Calculated properties

ωB97X-D3(BJ) predicts that the gas-phase reaction Hf(N(CH3)2)3Cp + Si(NH2)4 → Hf(N(CH3)2)2(NH2)Cp + Si(NH2)3(N(CH3)2) (second reactant: a molecular model of an amino group; surface modeled: silicon nitride) has a Hf-N distance (reacting bond in the first reactant) of 2.05 Å, a Hf-N Mayer bond order (reacting bond in the first reactant) of 1.04, a Hirshfeld charge on the Hf in the first reactant of 0.63 e, a Si-N distance (reacting bond in the second reactant) of 1.72 Å, a Si-N Mayer bond order (reacting bond in the second reactant) of 1.18 and a Hirshfeld charge on the Si in the second reactant of 0.46 e.
ωB97X-D3(BJ) gives the product complex of the gas-phase protolysis Hf(N(CH3)2)3Cp + HCOOH → Hf(N(CH3)2)2(HCOO)Cp + HN(CH3)2 (singlet state) a Hf-N distance (bond that the reaction breaks) of 2.54 Å, a Hf-N Mayer bond order (bond that the reaction breaks) of 0.29, a H-O distance (bond that the reaction breaks) of 2.28 Å, a H-O Mayer bond order (bond that the reaction breaks) of 0.00, a Hf-O distance (bond that the reaction forms) of 2.28 Å and a Hf-O Mayer bond order (bond that the reaction forms) of 0.91.
ωB97X-D3(BJ) predicts that gaseous Hf(NiPr2)(OMe)3⁺ (doublet, cation of: (diisopropylamido)trimethoxohafnium) has a Hf-N distance of 2.258 Å, a Hf-O distance (center to ligand) of 1.900 Å, a smallest N-Hf-O angle of 104 degrees, a largest N-Hf-O angle of 106 degrees, a smallest O-Hf-O angle of 112 degrees and a largest O-Hf-O angle of 115 degrees.